{"compound": "amorphous SiO2 with 4.1 OH per nm²", "system": "band of the N-C stretch of CH2 bonded to C and N (mixed with the rock of CH3 bonded to C; C-C stretch of CH3 bonded to C; the lower in wavenumber of 2 such; one mode per cell) at the reacting site before the step (O)2Hf(NEtMe)2* + H2O → (O)2Hf(NEtMe)(OH)* + HNEtMe (earlier: Hf(NEtMe)4 binds at O-H and loses NEtMe as HNEtMe, then the grafted group loses NEtMe as HNEtMe to another O-H), 1.5 nm² cell", "method": "r2SCAN+rVV10", "remark": "not checked against measurements; one small patch, and a learned potential made the glass", "infrared intensity per cell for polarization perpendicular to the surface [km/mol]": 22}
{"compound": "OH-terminated α-Al2O3(0001) with 15.3 bridging OH nm⁻²", "system": "band of the antisymmetric Hf-O stretch of O bonded to two Al and Hf (mixed with the skeletal bend at Al bonded to six O; one mode per cell) at the reacting site before the step O-H* + (O)2HfCl2* → (O)3HfCl* + HCl (earlier: HfCl4 binds at O-H and loses Cl as HCl, then the grafted group loses Cl as HCl to another O-H), slab model with a cell area of 1.4 nm²", "method": "PBEsol", "remark": "not checked against measurements; less sure, as it couples to atoms that were held", "infrared intensity per cell for polarization perpendicular to the surface [km/mol]": 4.5}
{"compound": "aminated monoclinic-phase HfO2(001) surface with 3.8 nm⁻² bridging NH2 plus 3.8 nm⁻² bridging OH", "system": "band of the bend of OH bonded to two Hf and Mo (the lower in wavenumber of 2 such; 2 modes per cell) at the reacting site after the step N-H* + MoO2Cl2 → N-MoO2Cl* + HCl, slab model with a cell area of 1.1 nm²", "method": "PBEsol", "remark": "not checked against measurements; the product may have lower forms; less sure, as it couples to atoms that were held", "infrared intensity per cell for polarization perpendicular to the surface [km/mol]": 19}
{"compound": "(0001)-oriented β-Si3N4 with 6.0 NH2 and 6.0 NH surface species per nm²", "system": "band of the rock of CH3 bonded to N (mixed with the antisymmetric N-C stretch of CH3 bonded to N; the lower in wavenumber of 2 such; 10 modes per cell) at the reacting site after the step N-H* + Hf(NMe2)4 → N-Hf(NMe2)3* + HNMe2, slab model with a cell area of 1.5 nm²", "method": "rev-vdW-DF2", "remark": "not checked against measurements; the product may have lower forms", "infrared intensity per cell for polarization perpendicular to the surface [km/mol]": 8.0}
{"compound": "Si(110) with adsorbed H covering the rest of the surface", "system": "band of the bend of SiH bonded to three Si (4 modes per cell) beside the reacting site before the step AsH3(g) → AsH2* + H* (at two bonded surface atoms (bare Si and bare Si)), slab model with a cell area of 1.3 nm²", "method": "PBEsol", "remark": "not checked against measurements; rough, from few k-points", "I_IR per cell (in-plane, x + y) [km/mol]": 1100}
{"compound": "bare Ir(111) surface", "system": "band of the antisymmetric Ir-N stretch of NH2 bonded to two Ir (2 modes per cell) at the reacting site after the step N2H4 → NH2* + NH2* (N2H4 dissociates at its N-N bond), slab model with a cell area of 1.0 nm²", "method": "r2SCAN+rVV10", "remark": "not checked against measurements; the product may have lower forms", "infrared intensity per cell for polarization perpendicular to the surface [km/mol]": 0.0}
{"compound": "bare Cu(111) surface", "system": "band of the rock of CH3 bonded to N (the 2nd highest in wavenumber of 3 such; one mode per cell) at the reacting site after the step SiMe3(NMe2) → SiMe3* + NMe2*, slab model with a cell area of 0.9 nm²", "method": "r2SCAN+rVV10", "remark": "not checked against measurements; the product may have lower forms", "infrared intensity per cell for polarization perpendicular to the surface [km/mol]": 0.0}
{"compound": "amorphous InGaZnO4 with 6.9 OH per nm²", "system": "band of the O-H stretch of OH bonded to Ga and In (one mode per cell) at the reacting site after the step O-SiH2(NEt2)* + H2O → O-SiH2(OH)* + HNEt2 (earlier: SiH2(NEt2)2 binds at O-H and loses NEt2 as HNEt2), 1.2 nm² cell", "method": "PBEsol", "remark": "not checked against measurements; one small patch, and a learned potential made the glass; the product may have lower forms", "infrared intensity per cell for polarization perpendicular to the surface [km/mol]": 28}
{"compound": "bare Mo(110) surface", "system": "band of the scissor of CH2 bonded to three Mo (one mode per cell) at the reacting site after the step Me* → CH2* + H* (earlier: Me is adsorbed alone), slab model with a cell area of 1.1 nm²", "method": "r2SCAN+rVV10", "remark": "not checked against measurements; the product may have lower forms", "infrared intensity per cell for polarization perpendicular to the surface [km/mol]": 5.9}
{"compound": "fully passivated Ge(100)-2×1 with one SH on each dimer atom along one side of the row and one H on each along the other", "system": "band of the bend of GeH bonded to three Ge (2 modes per cell) at the reacting site after the step S-H* + MoO2Cl2 → S-MoO2Cl* + HCl, slab model with a cell area of 1.3 nm²", "method": "r2SCAN+rVV10", "remark": "not checked against measurements; the product may have lower forms", "infrared intensity per cell for polarization perpendicular to the surface [km/mol]": 0.2}
{"compound": "bare Rh(111) surface", "system": "band of the symmetric Rh-C stretch of CH2 bonded to C and two Rh (mixed with the skeletal bend at CH2 bonded to C and two Rh; skeletal bend at Rh bonded to C and 9 Rh; one mode per cell) at the reacting site before the step Et* + H* → C2H6 (earlier: C2H6 dissociates at a bond to H), slab model with a cell area of 1.0 nm²", "method": "PBEsol", "remark": "not checked against measurements", "infrared intensity per cell for polarization perpendicular to the surface [km/mol]": 0.0}
{"compound": "hydroxylated hexagonal La2O3(0001) with 10.0 × 10¹⁴ OH per cm²", "system": "band of the bend of OH bonded to three La (the highest in wavenumber of 4 such; one mode per cell) at the reacting site before the step O-H* + O-HfCl3* → (O)2HfCl2* + HCl (earlier: HfCl4 binds at O-H and loses Cl as HCl), slab model with a cell area of 1.2 nm²", "method": "rev-vdW-DF2", "remark": "not checked against measurements; one of several forms of this termination", "infrared intensity per cell for polarization perpendicular to the surface [km/mol]": 0.3}
{"compound": "AlN(10-10), with one OH on each top Al and one H on each top N", "system": "band of the bend of OH bonded to Al and Hf (the higher in wavenumber of 2 such; one mode per cell) at the reacting site after the step O-H* + Hf(NMe2)4 → O-Hf(NMe2)3* + HNMe2, 0.9 nm² cell", "method": "r2SCAN+rVV10", "remark": "not checked against measurements; noisy force constants; the product may have lower forms", "infrared intensity per cell for polarization perpendicular to the surface [km/mol]": 44}
{"compound": "bare Ru(0001) surface", "system": "band of the up-and-down vibration of H bonded to three Ru (mixed with the in-plane vibration of H bonded to three Ru; one mode per cell) at the reacting site after the step BH3 → BH2* + H*, slab model with a cell area of 1.0 nm²", "method": "r2SCAN+rVV10", "remark": "not checked against measurements; the product may have lower forms", "infrared intensity per cell for polarization perpendicular to the surface [km/mol]": 0.0}
{"compound": "bare GaN(10-10)", "system": "band of the torsion of CH3 bonded to N (one mode per cell) at the reacting site after the step Hf(NMe2)4 → Hf(NMe2)3* + NMe2*, slab model with a cell area of 1.0 nm²", "method": "PBEsol", "remark": "not checked against measurements; the product may have lower forms", "infrared intensity per cell for polarization perpendicular to the surface [km/mol]": 0.0}
{"compound": "H2S-covered zinc-blende ZnS(110) (one molecule per topmost Zn, degree of dissociation into SH and H equal to 1/3)", "system": "band of the less bonded S-H stretch of hydrogen-bonded SH2 bonded to Zn (the lower in wavenumber of 2 such; one mode per cell) at the reacting site after the step S-H* + SiMe3(NMe2) → S-SiMe3* + HNMe2, slab model with a cell area of 1.2 nm²", "method": "rev-vdW-DF2", "remark": "not checked against measurements; the product may have lower forms", "infrared intensity per cell for polarization perpendicular to the surface [km/mol]": 23}